Computed values

orthorhombic Ag1 Ca1 O4 P1(111) slab (space group #63); r2SCAN; surface formation energy 0.7 J/m²
trigonal Ge4 In3 Te12 Zn4(0001) slab (space group #156); r2SCAN+rVV10; surface formation energy 0.2 J/m²
tetragonal intermetallic CrPt2(001) slab (space group #139); r2SCAN; surface formation energy 1.6 J/m²
triclinic Mg8 Mo1 Sb15 Sn7 Te1(111) slab (space group #1); r2SCAN; surface formation energy 0.5 J/m²
monoclinic intermetallic Pt4AgAu(001) slab (space group #8), differently terminated; r2SCAN; surface formation energy 1.1 J/m²
UB4O8 (space group C2/c), (110) surface; r2SCAN; surface formation energy 1.0 J/m²
Mg3Sc2GeS4 (space group C2/m), (201) surface; r2SCAN; surface formation energy 0.5 J/m²
tetragonal intermetallic V2Ga5(001) slab (space group #127); r2SCAN+rVV10; surface formation energy 1.9 J/m²
potarite (PdHg) (space group P4/mmm), (110) surface; r2SCAN; surface formation energy 0.9 J/m²
rhombohedral LaThC2 (lanthanum thorium carbide) (space group #166), (02-21)-oriented surface; r2SCAN+rVV10; surface formation energy 0.6 J/m²
trigonal Ni31Si12 (nickel silicide) (space group #150), (0001)-oriented surface, NSP calculation; r2SCAN; surface formation energy 2.1 J/m²
orthorhombic Cs2PtTe2 (cesium platinum telluride) (space group #71), (130)-oriented surface; r2SCAN+rVV10; surface formation energy 0.4 J/m²
triclinic triniobium germanide(010) slab (space group #1); r2SCAN; surface formation energy 2.1 J/m²
CuAl2PN4 (space group I-42m), (103) surface; r2SCAN; surface formation energy 2.4 J/m²
monoclinic Ga1 S16 Sc31 Se32(100) slab (space group #12); r2SCAN; surface formation energy 1.2 J/m²
cubic intermetallic Y2PdPb6(111) slab (space group #225); r2SCAN (remark: perhaps lowered by a distortion); surface formation energy 0.2 J/m²